When TiNbZn in P4/nmm, tetragonal is calculated with r²SCAN, the mean Bader charge (Ti) is 0.90 e, the mean Bader charge (Nb) is -0.31 e and the mean Bader charge (Zn) is -0.59 e. When Ba2SeF2 in Fddd, orthorhombic is calculated with r2SCAN+rVV10, the energy of formation is -3.41 eV/atom. When CrTa2SeS5 in Cm, monoclinic is calculated with r2SCAN+rVV10, the resistivity times mean free path along worst axis is 674 ×10⁻¹⁶ Ω m² and the spin polarisation of current is -100 %. We ran r²SCAN on ordered Ba0.75Sr0.25F2 in I4/mmm, tetragonal and found that its field gradient Vzz (Sr) is 0.019 ×10²¹ V/m², its field gradient's asymmetry (Sr) is 0.00, its quadrupole coupling size (Sr) is 0.143 MHz, its highest NQR line (Sr) is 0.024 MHz, its field gradient Vzz (F) is 0.64 ×10²¹ V/m² and its field gradient's asymmetry (F) is 0.29. When Ba3AuP in P21/m, monoclinic is calculated with r2SCAN+rVV10, the field gradient Vzz (P) is 0.65 ×10²¹ V/m² and the field gradient's asymmetry (P) is 0.01. We ran r²SCAN on Nb2Mn3Pd in Ama2 and found that its states at the Fermi level per eV per atom of its element (Nb 4d) is 1.46, its states at the Fermi level per eV per atom of its element (Mn 3d) is 0.62 and its states at the Fermi level per eV per atom of its element (Pd 4d) is 0.33. When TlGeIO6 in P312, trigonal is calculated with r²SCAN, the electron density of states mass is 0.46 m_e, the effective density of conduction states at 300 K is 7.8e+18 per cm³, the distance to the next conduction band is 3.37 eV, the hole mass is 0.84 m_e, the hole density of states mass is 1.5 m_e and the effective density of valence states at 300 K is 4.5e+19 per cm³. We ran r²SCAN on Hf2Rh4Pd2B in I4/mmm and found that its absorption of a small sphere in water (400 to 700 nm) is 8.7 μm²/μm³ and its absorption of a small sphere in water (700 to 1350 nm) is 3.0 μm²/μm³.